DFT results

B20 MnSi (P213) / DFT (LDA) / density of states within about 0.2 eV of the Fermi level 0.832 states/eV per atom / spin polarisation near the Fermi level -19.20 % / largest spin moment on one atom 1.225 μB; vs experiment: ordered moment = 0.4 μB (cubic B20, for Mn, helimagnetic ordered state)
HfNiRhIn (F-43m) / hybrid DFT (HSE06) / density of states within about 0.2 eV of the Fermi level 0.507 states/eV per atom / mean Fermi velocity 5.496 10⁵ m/s
FrRbAg2Te2 (P-3m1, trigonal), under 3 GPa / HISS / computed smallest direct gap 1.817 eV
BaHfBi2 (R-3m, rhombohedral) / rev-vdW-DF2 / energy of formation -0.51 eV/atom
Be3Zn2Te5 (R3m, rhombohedral) / DFT (r2SCAN) (remark: without LO-TO splitting) / top optical phonon 490 cm-1
chalcopyrite-ordered GaAs0.5Sb0.5 / hybrid DFT (HSE06) / energy of formation -0.34 eV/atom
LaZrSi (P4/nmm) / mBEEF / energy of formation -0.59 eV/atom
rock-salt SrO (Fm-3m, cubic) / DD-RSH-CAM / computed band gap 6.43 eV; vs experiment: band gap = 5.7 eV
Au2CrO2 (P-3m1, trigonal), ε_biax = -1% in the (0001) plane / MS-PBEl / volume 12.9 Å³/atom
ordered CdS0.25Se0.5Te0.25 (P4/mmm, tetragonal) / hybrid DFT (HSE06) / computed band gap 0.00 eV
Sc3TiN4 (Cmmm) / MACE-MPA-0 (machine-learned potential) (remark: without LO-TO splitting) / top optical phonon 639 cm-1
AgCu2AlS4 (I-42m, tetragonal) / hybrid DFT (HSE06) / computed band gap 0.00 eV